DFT results

| Crystal | Symmetry | System | Functional | Nearest-neighbour distance d_NN of Sc (neighbour: As), charge 0 [Å] | Sc off-site displacement, q = 0 [Å] |
|---|---|---|---|---|---|
| luzonite Ga0.75Al0.25As | P-43m | Al-site Sc, an ordered alloy | DD-RSH-CAM | 2.60 | 0.02 |